We ran PBEsol on TaW2 (Fmmm, No. 69) and found that its volume is 16.2 Å³ per atom.